DFT results

| Crystal | Case | Theory | Remark | ⁷¹Ga NMR quadrupolar coupling parameter C_Q [MHz] |
|---|---|---|---|---|
| InGaZnO4 in a low-density amorphous state at 5.24 g/cm³ | Ga atom (bonded to 4 O at 1.78 to 1.93 Å), defect-free, quenched sample 8 | r2SCAN with semicore states | such values missed their lab check; a learned potential made the glass | -34.1 |